- anticotunnite Na2S: r2SCAN+rVV10 density 2.08 g/cm³, energy above competing phases 29 meV/atom, cohesive energy 3.02 eV/atom; vs measured: Na2S (antifluorite, Fm-3m): cohesive energy = 207.4 kcal/mol, or 2.998 eV per atom; Na2S (cubic, Fm-3m): density = 1.856 g/cm³ (287 K)